First-principles data

formula & space group & case & theory & remark & highest optical phonon frequency at Γ [cm⁻¹] \\
\hline
Na2LiTlI4 & Cmmm & (010) plane strained biaxially by +0.5% & PBEsol & without LO-TO splitting & 193 \\
Al4PAsSb2 & I-4 & - & PET-MAD-S 1.6 (machine-learned potential) & without LO-TO splitting & 385 \\
FeTaF6 & Fm-3m & uniaxially strained by +2% along [001], zero transverse strain & CHGNet 0.3.0 (machine-learned potential) & without LO-TO splitting & 482 \\
stannite copper zinc germanium sulfide & - & (001) plane strained biaxially by -0.5% & CHGNet 0.3.0 (machine-learned potential) & without LO-TO splitting & 275 \\